Mg3Zn4S2Se5 (R3m) | AM05 | calculated smallest direct gap: 1.675 eV